DFT results

With r²SCAN, we obtain for Co5CuGe3 [P63/mcm] a net magnetic moment of 0.5 μB/atom.
Calculations on Co3Ni7 [Amm2] with PET-OMat-S (machine-learned potential) yield a formation energy of 0.0 eV/atom.
With LDA, we obtain for ordered Ge0.5Si2Sn0.5C2 [Cm] a density of states within about 0.2 eV of the Fermi level of 0.084 states/eV per atom.
Calculations on Rh3Cr [Pm-3m] (+2% biaxial strain in the (001) plane) with r²SCAN (remark: doubtful) yield a volume of 14 Å³/atom.
With r²SCAN, we obtain for LaScWO6 [P312] a formation energy of -3.3 eV/atom.
With PBEsol, we obtain for Nb2Mg3O8 [C2/m] (-2% uniaxial strain along [100]) a median energy of the optical transitions of 8.107 eV, an energy relative to the unstrained cell of 2.204 meV/atom and a uniaxial stress, positive in tension of -2.754 GPa.
With r²SCAN+rVV10, we obtain for Bi3SbV4O16 [P2] a calculated smallest direct gap of 2.114 eV.
With PBEsol, we obtain for GaV3C [Pm-3m] a bulk modulus of 206 GPa.